Formula  Case  Method  Remark  Local density of states at the Fermi energy in cation plane 7 [per eV per cation]  Local density of states at the Fermi energy in cation plane 8 [per eV per cation]
a shorted capacitor of wurtzite Al0.67Sc0.33N (0001) between Ta-ended TaN(111) electrodes  8 cation planes thick, ordered alloy with zigzag chains of the rarer cation, rock-salt TaN strained to fit the film, abrupt single-domain model, polarized from bottom to top, with one N moved from the film's outermost layer into the electrode at the bottom interface, one per 55 Å², neutral cell, planes counted from the interface that the polarization points away from  r²SCAN+rVV10  not checked against measurements; the electrode is strained by up to 5.4%; an electrode reconstructed  0.0075  0.032